Computed values

At the r2SCAN+rVV10 level, Si(100)-(2×1) passivated with one H per dimer atom, in which 6.8 H/nm² have been swapped for Br (lateral cell area of 1.18 nm²) (remark: from a provisional projection) shows a mean ICOHP of the intact Si–Si back bonds before modification, for surface Si bonded to 1 Br of the added atoms of -5.35 eV and a post-modification mean ICOHP of surviving Si-Si back bonds at surface Si bonded to 1 added Br of -5.28 eV.